crystal	system	functional	remark	magnetic moment summed over the atomic spheres of the SiF₂ at 235.35 fs [μ_B]	magnetic moment summed over the atomic spheres of the SiF₂ at 295.35 fs [μ_B]	magnetic moment summed over the atomic spheres of the SiF₂ at 361.56 fs [μ_B]
α-quartz SiO2(0001) with 9.7 F per nm²	recoil ejection of SiF2 from the surface, 17.83 eV of recoil energy imparted along the outward normal to the entire SiF₂ moiety, attached via 2 Si–O bonds with its Si lying 1.29 Å beneath the topmost atom, 1.44 nm² simulation cell, 0 K, single run	r2SCAN molecular dynamics	may be off, as the trajectory didn't conserve energy well	0.00	0.00	0.00